With r2SCAN meta-GGA, we obtain for Ir$_{4}$Sr$_{3}$Si$_{4}$ (space group I$\bar{4}$3m, cubic) a formation energy of -0.87 eV/atom.

Calculations on AgMgGaSe3 (space group C2221) with r2SCAN+rVV10 yield a bulk modulus of 56 GPa.

With r2SCAN meta-GGA, we obtain for CoMnB (space group Fmmm, orthorhombic) a largest atomic moment of 2.86 μB, a magnetisation of 0.80 T, a size of the spin polarisation at Fermi level of 52 % and a lead of parallel spins over the best other order of -25 meV per magnetic atom.

With PBEsol+DMFT at 600 K, paramagnetic, we obtain for Ni2TiO4 (space group Fd-3m) a largest instantaneous local moment along one axis by DMFT of 1.90 μB, a paramagnet's largest lasting local moment along one axis by DMFT of 1.86 μB and a gap of the paramagnet by DMFT of 3.86 eV.